| crystal | case | functional | remark | BE(Mo 3d5/2) relative to the Fermi edge with single-line experimental calibration [eV] | ΔBE(Mo 3d5/2) vs. the substrate peak [eV] |
|---|---|---|---|---|---|
| bare Mo(110) surface | surface Mo atom (bonded to 10 Mo, and to Cl of the adsorbate; level with the adsorbate-free surface's top heavy atom; one of 6 alike) beside intact adsorbed WCl5, 0.89 nm⁻² coverage | PBEsol ΔSCF on r²SCAN+rVV10 geometries | its lab check passed, but had no case like this; at best metastable, as a reacted form is lower | 227.71 | -0.19 |